Q: What does r2SCAN+rVV10 give for the ligand transfer O* + Hacnac → O-H* + acnac* (acnac = 4-iminopent-2-en-2-olate), which hands acnac to a top Si atom (originally bonded to 4 O) on amorphous SiO2 with 1.4 free OH per nm² (1.45 nm² cell) (remark: another Si also takes a fifth neighbour, which the equation doesn't show; one patch of a glass that a learned potential made; the site is in a strained three-membered ring; the surface is metastable, as it has a lower form)?
A: The d(O–Si) of the new bond in the product is 1.65 Å and the d(H–O) of the new bond in the product is 0.97 Å.